Simulation summary

Calculations on recoil-free γ-ray resonance absorption by iridium-193 in tetragonal Zr₄IrBi₂ [I4/mcm, no. 140] with DFT (r2SCAN) yield a quadrupole splitting ΔE_Q of Ir of -0.56 mm/s, a zz component of the Ir electric-field-gradient tensor in its principal axis system of -3.65 ×10²¹ V/m² and a (V_xx − V_yy)/V_zz at the Ir site of 0.00.
Calculations on recoil-free γ-ray resonance absorption by gold-197 in orthorhombic Y₅RuAu₂ [Pbam, no. 55] with DFT (r2SCAN) yield a quadrupole splitting ΔE_Q of Au of -2.73 mm/s, a zz component of the Au electric-field-gradient tensor in its principal axis system of -24.9 ×10²¹ V/m² and a (V_xx − V_yy)/V_zz at the Au site of 0.45.
With DFT (r2SCAN), we obtain for the 197Au Mössbauer spectrum of Ca2AuZn5 [Cmcm] a quadrupole splitting ΔE_Q of Au of 3.28 mm/s, a zz component of the Au electric-field-gradient tensor in its principal axis system of 29.3 ×10²¹ V/m² and a (V_xx − V_yy)/V_zz at the Au site of 0.58.
Calculations on the 193Ir Mössbauer spectrum of La6IrPd5 [Immm] with DFT (r2SCAN) yield a quadrupole splitting ΔE_Q of Ir of -0.25 mm/s, a zz component of the Ir electric-field-gradient tensor in its principal axis system of -1.64 ×10²¹ V/m² and a (V_xx − V_yy)/V_zz at the Ir site of 0.01.
Calculations on the 197Au Mössbauer spectrum of AuIn8Sn2 [C2/m] with DFT (r2SCAN) yield a quadrupole splitting ΔE_Q of Au of -0.78 mm/s, a zz component of the Au electric-field-gradient tensor in its principal axis system of -7.34 ×10²¹ V/m² and a (V_xx − V_yy)/V_zz at the Au site of 0.08.
With DFT (r2SCAN), we obtain for recoil-free γ-ray resonance absorption by gold-197 in triclinic Au₂Ga₁₃ [P1̄, no. 2] a quadrupole splitting ΔE_Q of Au of 1.51 mm/s, a zz component of the Au electric-field-gradient tensor in its principal axis system of 13.9 ×10²¹ V/m² and a (V_xx − V_yy)/V_zz at the Au site of 0.38.
Calculations on recoil-free γ-ray resonance absorption by gold-197 in monoclinic Ba₄CuAu [P2₁/c, no. 14] with DFT (r2SCAN) yield a quadrupole splitting ΔE_Q of Au of -0.50 mm/s, a zz component of the Au electric-field-gradient tensor in its principal axis system of -4.61 ×10²¹ V/m² and a (V_xx − V_yy)/V_zz at the Au site of 0.44.
With DFT (r2SCAN), we obtain for the 197Au Mössbauer spectrum of RbAu2In2 [C2/m] a quadrupole splitting ΔE_Q of Au of 2.87 mm/s, a zz component of the Au electric-field-gradient tensor in its principal axis system of 27.1 ×10²¹ V/m² and a (V_xx − V_yy)/V_zz at the Au site of 0.05.
Calculations on the 193Ir Mössbauer spectrum of Ba5IrAg [C2/c] with DFT (r2SCAN) yield a quadrupole splitting ΔE_Q of Ir of -1.02 mm/s, a zz component of the Ir electric-field-gradient tensor in its principal axis system of -6.19 ×10²¹ V/m² and a (V_xx − V_yy)/V_zz at the Ir site of 0.64.
Calculations on the 197Au Mössbauer spectrum of Ni14RhAu [Amm2] with DFT (r2SCAN) yield a quadrupole splitting ΔE_Q of Au of -0.96 mm/s, a zz component of the Au electric-field-gradient tensor in its principal axis system of -8.81 ×10²¹ V/m² and a (V_xx − V_yy)/V_zz at the Au site of 0.43.
Calculations on recoil-free γ-ray resonance absorption by gold-197 in tetragonal Sc₂RuAu [P4/mmm, no. 123] with DFT (r2SCAN) yield a quadrupole splitting ΔE_Q of Au of 0.92 mm/s, a zz component of the Au electric-field-gradient tensor in its principal axis system of 8.72 ×10²¹ V/m² and a (V_xx − V_yy)/V_zz at the Au site of 0.00.
Calculations on the 197Au Mössbauer spectrum of SrAgAu2Ga2 [P-3m1] with DFT (r2SCAN) yield a quadrupole splitting ΔE_Q of Au of 1.05 mm/s, a zz component of the Au electric-field-gradient tensor in its principal axis system of 9.91 ×10²¹ V/m² and a (V_xx − V_yy)/V_zz at the Au site of 0.00.
With r2SCAN+rVV10, we obtain for recoil-free γ-ray resonance absorption by gold-197 in monoclinic AgAuBr₄ [C2/c, no. 15] a quadrupole splitting ΔE_Q of Au of -0.07 mm/s, a zz component of the Au electric-field-gradient tensor in its principal axis system of -0.59 ×10²¹ V/m² and a (V_xx − V_yy)/V_zz at the Au site of 0.84.
With DFT (r2SCAN), we obtain for the 193Ir Mössbauer spectrum of ScCoIr [Imma] a quadrupole splitting ΔE_Q of Ir of -4.78 mm/s, a zz component of the Ir electric-field-gradient tensor in its principal axis system of -30.8 ×10²¹ V/m² and a (V_xx − V_yy)/V_zz at the Ir site of 0.20.
With r2SCAN+rVV10, we obtain for the 197Au Mössbauer spectrum of AuNb2Se6 [C2/m] a quadrupole splitting ΔE_Q of Au of 1.55 mm/s, a zz component of the Au electric-field-gradient tensor in its principal axis system of 14.5 ×10²¹ V/m² and a (V_xx − V_yy)/V_zz at the Au site of 0.22.
Calculations on recoil-free γ-ray resonance absorption by gold-197 in hexagonal LaAuSi [P6̄m2, no. 187] with DFT (r2SCAN) yield a quadrupole splitting ΔE_Q of Au of 4.54 mm/s, a zz component of the Au electric-field-gradient tensor in its principal axis system of 42.8 ×10²¹ V/m² and a (V_xx − V_yy)/V_zz at the Au site of 0.00.
Calculations on recoil-free γ-ray resonance absorption by gold-197 in rhombohedral Au₂SbTe [R3̄m, no. 166] with DFT (r2SCAN) yield a quadrupole splitting ΔE_Q of Au of 0.01 mm/s, a zz component of the Au electric-field-gradient tensor in its principal axis system of 0.078 ×10²¹ V/m² and a (V_xx − V_yy)/V_zz at the Au site of 0.00.
With DFT (r2SCAN), we obtain for recoil-free γ-ray resonance absorption by gold-197 in hexagonal Y₃Au₂In₃ [P6̄2m, no. 189] a quadrupole splitting ΔE_Q of Au of 0.96 mm/s, a zz component of the Au electric-field-gradient tensor in its principal axis system of 9.02 ×10²¹ V/m² and a (V_xx − V_yy)/V_zz at the Au site of 0.00.
With DFT (r2SCAN), we obtain for the 193Ir Mössbauer spectrum of La2Ir2Zn3 [C2/m] a quadrupole splitting ΔE_Q of Ir of 6.03 mm/s, a zz component of the Ir electric-field-gradient tensor in its principal axis system of 36.5 ×10²¹ V/m² and a (V_xx − V_yy)/V_zz at the Ir site of 0.66.
With DFT (r2SCAN), we obtain for recoil-free γ-ray resonance absorption by iridium-193 in tetragonal Zr₄IrAu [P4/mmm, no. 123] a quadrupole splitting ΔE_Q of Ir of -1.91 mm/s, a zz component of the Ir electric-field-gradient tensor in its principal axis system of -12.4 ×10²¹ V/m² and a (V_xx − V_yy)/V_zz at the Ir site of 0.00.
With DFT (r2SCAN), we obtain for recoil-free γ-ray resonance absorption by gold-197 in monoclinic Sr₂AuGaN [P2₁/m, no. 11] a quadrupole splitting ΔE_Q of Au of 3.33 mm/s, a zz component of the Au electric-field-gradient tensor in its principal axis system of 30.8 ×10²¹ V/m² and a (V_xx − V_yy)/V_zz at the Au site of 0.34.
Calculations on recoil-free γ-ray resonance absorption by iridium-193 in orthorhombic Sr₄IrSn₈ [Pmm2, no. 25] with DFT (r2SCAN) yield a quadrupole splitting ΔE_Q of Ir of -1.55 mm/s, a zz component of the Ir electric-field-gradient tensor in its principal axis system of -10.0 ×10²¹ V/m² and a (V_xx − V_yy)/V_zz at the Ir site of 0.15.
With DFT (r2SCAN), we obtain for recoil-free γ-ray resonance absorption by gold-197 in hexagonal ScAuSi [P6̄2m, no. 189] a quadrupole splitting ΔE_Q of Au of -1.17 mm/s, a zz component of the Au electric-field-gradient tensor in its principal axis system of -9.85 ×10²¹ V/m² and a (V_xx − V_yy)/V_zz at the Au site of 0.89.
With DFT (r2SCAN), we obtain for recoil-free γ-ray resonance absorption by gold-197 in monoclinic La₂IrAu [P2₁/m, no. 11] a quadrupole splitting ΔE_Q of Au of 2.78 mm/s, a zz component of the Au electric-field-gradient tensor in its principal axis system of 23.8 ×10²¹ V/m² and a (V_xx − V_yy)/V_zz at the Au site of 0.79.